Task: estimate the r2SCAN+rVV10 result for Sn3Se4 (R-3m, #166).
Answer: G 14 GPa and modulus of elasticity in tension 37 GPa

Q: What does r2SCAN+rVV10 give for GaAsO4 (Cmcm)?
A: The calculated bandgap is 2.77 eV.

Q: What does r2SCAN give for the (11-20) D019 lanthanum trialuminide surface?
A: The surface energy γ is 1.18 J m⁻².

Task: estimate the r2SCAN result for the (0 0 1) Li2Pd2Be surface (Pm, #6).
Answer: surface energy γ 0.93 J m⁻²

Task: estimate the r2SCAN+U ΔSCF, scaled to measurement result for Rb3Ca2TaO6 (C2/m).
Answer: estimated lowest 4f→5d absorption energy of Ce³⁺ 2.19 eV

Task: estimate the HSEsol result for RbPb26Se26F (I4mm, #107).
Answer: density 8.17 g/cm^3 and E_hull (compound itself excluded from the hull) 22 meV atom⁻¹

Task: estimate the r2SCAN result for LaTa2O6 (C2/m).
Answer: compression modulus 141 GPa

Q: What does r2SCAN give for the (1 0 0) Rh4GeB surface (Pnma, #62)?
A: The surface energy γ is 1.87 J m⁻².

Task: estimate the r2SCAN+rVV10 result for Ba5P3 (Cmcm, #63).
Answer: compression modulus 23 GPa

Q: What does a fit to the RPA's screening (on r2SCAN's bands) give for C3H3O3N3 (C2/c)?
A: The screening wave vector is 1.36 Å⁻¹.

Task: estimate the PBEsol result for YZr2O5Cl (P2_1/c, #14).
Answer: formation energy per atom -3.39 eV atom⁻¹

Task: estimate the r2SCAN result for GdAl23Ge6O48 (Pm, #6).
Answer: G 103 GPa and modulus of elasticity in tension 262 GPa

Task: estimate the r2SCAN+rVV10 result for NaSr5Ni8Zn2Si2 (P-3m1).
Answer: G 21 GPa and modulus of elasticity in tension 54 GPa

Q: What does r2SCAN give for Zr8ON8 (R3m)?
A: The compression modulus is 224 GPa.

Task: estimate the r2SCAN result for Hf6Ag2Hg4N3 (C2/m).
Answer: cell volume per atom 17.2 Å³ per atom

Task: estimate the r2SCAN result for SnGeSi2 (I-42d).
Answer: net spin moment 0.00 μB per atom

Q: What does r2SCAN+D4 give for the (1 0 3) BiCdO2I surface (P4mm, #99)?
A: The surface energy γ is 0.47 J m⁻².

Task: estimate the DD-r2SCANH with spin-orbit coupling result for corundum-type Mg4Ta2O9 (P-3c1, #165).
Answer: calculated bandgap 7.29 eV

Q: What does r2SCAN give for ZnBeO2 (Pca2_1, #29)?
A: The formation energy per atom is -2.27 eV atom⁻¹.

Q: What does r2SCAN give for the (01-12) Mn9Pd10Ge8 surface (R3m, #160)?
A: The surface energy γ is 1.24 J m⁻².

Task: estimate the r2SCAN result for ThSiN (R-3m, #166).
Answer: compression modulus 106 GPa

Task: estimate the r2SCAN+rVV10 result for Mg2Ti7C7O2 (I4/mmm, #139).
Answer: density 4.62 g/cm^3, E_hull (compound itself excluded from the hull) 64 meV atom⁻¹, cohesive energy 6.82 eV atom⁻¹ and density of states at the Fermi energy 0.10 per eV per atom

Task: estimate the r2SCAN+rVV10 result for Li4Ho3ScTe8 (P-3m1).
Answer: compression modulus 37 GPa

Task: estimate the r2SCAN result for the (1 1 0) surface of CaSiN2 (calcium silicon nitride) (I-42d, #122).
Answer: VBM depth below vacuum 4.56 eV

Task: estimate the r2SCAN result for K4Pd3S2 (P-3m1, #164).
Answer: calculated bandgap 0.00 eV

Q: What does r2SCAN give for the (1 1 0) ordered W0.75Mo0.25 surface (Fm-3m, #225) (remark: on (110), O next to Mo and W, H to W)?
A: The r2SCAN dissociative adsorption energy of H2O (adjacent fragments) is -1.93 eV.

Task: estimate the r2SCAN+rVV10 result for hexagonal close-packed zinc.
Answer: density 7.71 g/cm^3, E_hull (compound itself excluded from the hull) 0 meV atom⁻¹, cohesive energy 1.68 eV atom⁻¹ and density of states at the Fermi energy 0.18 per eV per atom
In experiments on Zn (P63/mmc), the density is 7.1 g/cm³ (hcp, 298 K) and the cohesive energy is 131 kJ/mol.

Q: What does r2SCAN+U give for Mn6VSi11O30 (P1)?
A: The cell volume per atom is 9.8 Å³ per atom.

Task: estimate the r2SCAN+U result for La4Co3AlO12 (R-3c, #167).
Answer: formation energy per atom -2.84 eV atom⁻¹

Q: What does r2SCAN give for Mg4As2Te (P6_3/mmc, #194)?
A: The net spin moment is 0.00 μB per atom.

Task: estimate the r2SCAN+rVV10 result for KSr5Ca5GdZn6Bi12 (Cm, #8).
Answer: density 6.68 g/cm^3, E_hull (compound itself excluded from the hull) 8 meV atom⁻¹ and cohesive energy 3.02 eV atom⁻¹

Task: estimate the DD-r2SCANH with spin-orbit coupling result for LiIn5Se8 (F-43m, #216).
Answer: calculated bandgap 0.89 eV